Computed values

Task: estimate the scalar-relativistic ωB97M-V result for an isolated pair of neutral Ca and Zn atoms (lowest electronic state found, head-on collision, by centre-of-mass energy) (remark: not checked against measurements).
Answer: classical turning point at 1 eV 2.539 angstrom, classical turning point at 3 eV 2.125 angstrom, classical turning point at 10 eV 1.623 angstrom, classical turning point at 30 eV 1.275 angstrom, classical turning point at 100 eV 0.969 angstrom and classical turning point at 300 eV 0.722 angstrom

Q: What does scalar-relativistic r2SCAN give for an isolated pair of neutral Na and Ti atoms (lowest electronic state found, head-on collision, by centre-of-mass energy) (remark: not checked against measurements; r2SCAN's free Ti atom has a configuration that isn't the lowest in CCSD(T))?
A: The classical turning point at 1 eV is 2.021 angstrom, the classical turning point at 3 eV is 1.745 angstrom, the classical turning point at 10 eV is 1.430 angstrom, the classical turning point at 30 eV is 1.168 angstrom, the classical turning point at 100 eV is 0.861 angstrom and the classical turning point at 300 eV is 0.607 angstrom.

Q: What does scalar-relativistic Hartree-Fock give for a free pair of neutral sulfur and barium atoms (head-on impact, CM-frame energies, lowest electronic state obtained) (remark: not checked against measurements)?
A: The classical turning point at 1000 eV is 0.587 angstrom and the classical turning point at 3000 eV is 0.3949 angstrom.

Task: estimate the scalar-relativistic r2SCAN result for a free pair of neutral arsenic and tungsten atoms (head-on impact, CM-frame energies, lowest electronic state obtained) (remark: not checked against measurements; lacks spin-orbit coupling, which matters here).
Answer: classical turning point at 1 eV 1.790 angstrom, classical turning point at 3 eV 1.728 angstrom, classical turning point at 10 eV 1.594 angstrom, classical turning point at 30 eV 1.402 angstrom and classical turning point at 100 eV 1.138 angstrom

Task: estimate the scalar-relativistic r2SCAN result for an isolated pair of neutral Sr and Sb atoms (lowest electronic state found, head-on collision, by centre-of-mass energy) (remark: not checked against measurements).
Answer: classical turning point at 1 eV 2.287 angstrom, classical turning point at 3 eV 2.120 angstrom, classical turning point at 10 eV 1.852 angstrom, classical turning point at 30 eV 1.558 angstrom, classical turning point at 100 eV 1.231 angstrom and classical turning point at 300 eV 0.948 angstrom

Task: estimate the scalar-relativistic PBE0 result for an isolated pair of neutral Ga and Sb atoms (lowest electronic state found, head-on collision, by centre-of-mass energy) (remark: not checked against measurements).
Answer: classical turning point at 1000 eV 0.644 angstrom and classical turning point at 3000 eV 0.4607 angstrom

Task: estimate the scalar-relativistic MP2 result for a free pair of neutral niobium and cadmium atoms (head-on impact, CM-frame energies, lowest electronic state obtained) (remark: not checked against measurements; less sure, as one determinant describes the pair poorly).
Answer: classical turning point at 1 eV 2.240 angstrom

Q: What does scalar-relativistic PBE0 give for an isolated pair of neutral F and Sr atoms (lowest electronic state found, head-on collision, by centre-of-mass energy) (remark: not checked against measurements)?
A: The classical turning point at 1 eV is 1.477 angstrom, the classical turning point at 3 eV is 1.424 angstrom, the classical turning point at 10 eV is 1.293 angstrom, the classical turning point at 30 eV is 1.099 angstrom, the classical turning point at 100 eV is 0.864 angstrom and the classical turning point at 300 eV is 0.661 angstrom.

Q: What does scalar-relativistic MP2 give for a free pair of neutral potassium and platinum atoms (head-on impact, CM-frame energies, lowest electronic state obtained) (remark: not checked against measurements; lacks spin-orbit coupling, which matters here)?
A: The classical turning point at 1 eV is 1.797 angstrom, the classical turning point at 3 eV is 1.705 angstrom, the classical turning point at 10 eV is 1.536 angstrom, the classical turning point at 30 eV is 1.332 angstrom and the classical turning point at 100 eV is 1.077 angstrom.

Task: estimate the scalar-relativistic CCSD(T) result for an isolated pair of neutral Si and Se atoms (lowest electronic state found, head-on collision, by centre-of-mass energy) (remark: not checked against measurements).
Answer: classical turning point at 1000 eV 0.4945 angstrom and classical turning point at 3000 eV 0.3249 angstrom

Task: estimate the scalar-relativistic MP2 result for an isolated pair of neutral S and As atoms (lowest electronic state found, head-on collision, by centre-of-mass energy) (remark: not checked against measurements).
Answer: classical turning point at 1 eV 1.599 angstrom, classical turning point at 3 eV 1.543 angstrom, classical turning point at 10 eV 1.419 angstrom, classical turning point at 30 eV 1.236 angstrom, classical turning point at 100 eV 0.969 angstrom and classical turning point at 300 eV 0.722 angstrom

Task: estimate the scalar-relativistic PBE0 result for a free pair of neutral krypton and tin atoms (head-on impact, CM-frame energies, lowest electronic state obtained) (remark: not checked against measurements).
Answer: classical turning point at 1 eV 2.422 angstrom, classical turning point at 3 eV 2.149 angstrom, classical turning point at 10 eV 1.826 angstrom, classical turning point at 30 eV 1.523 angstrom, classical turning point at 100 eV 1.195 angstrom and classical turning point at 300 eV 0.929 angstrom

Q: What does scalar-relativistic MP2 give for a free pair of neutral indium and barium atoms (head-on impact, CM-frame energies, lowest electronic state obtained) (remark: not checked against measurements)?
A: The classical turning point at 1 eV is 2.528 angstrom, the classical turning point at 3 eV is 2.291 angstrom, the classical turning point at 10 eV is 1.946 angstrom, the classical turning point at 30 eV is 1.620 angstrom, the classical turning point at 100 eV is 1.277 angstrom and the classical turning point at 300 eV is 1.006 angstrom.

Q: What does scalar-relativistic LDA give for a free pair of neutral oxygen and chromium atoms (head-on impact, CM-frame energies, lowest electronic state obtained) (remark: not checked against measurements)?
A: The classical turning point at 1000 eV is 0.3676 angstrom and the classical turning point at 3000 eV is 0.2281 angstrom.

Q: What does scalar-relativistic Hartree-Fock give for a free pair of neutral xenon and rhenium atoms (head-on impact, CM-frame energies, lowest electronic state obtained) (remark: not checked against measurements)?
A: The classical turning point at 300 eV is 1.027 angstrom, the classical turning point at 1000 eV is 0.763 angstrom and the classical turning point at 3000 eV is 0.560 angstrom.

Q: What does scalar-relativistic ωB97M-V give for a free pair of neutral potassium and tin atoms (head-on impact, CM-frame energies, lowest electronic state obtained) (remark: not checked against measurements)?
A: The classical turning point at 1000 eV is 0.599 angstrom and the classical turning point at 3000 eV is 0.4051 angstrom.